## SrIr2GaSn [#129]
DFT (r2SCAN) results
width of hyperbolic range: 0.00 eV
mean interband ε2 from 800 to 2500 nm: 34

## Sc5Mg4 [#193]
DFT (r2SCAN) results
absorption of a small sphere in water (400 to 700 nm): 23 μm²/μm³
absorption of a small sphere in water (700 to 1350 nm): 7.2 μm²/μm³

## Cs2EuF6 [#164]
DFT (r2SCAN) results
mean electron mass: 37.00 electron masses

## LaRh2AsP [#129]
DFT (r2SCAN) results
absorption of a small sphere in water (400 to 700 nm): 16 μm²/μm³
absorption of a small sphere in water (700 to 1350 nm): 6.2 μm²/μm³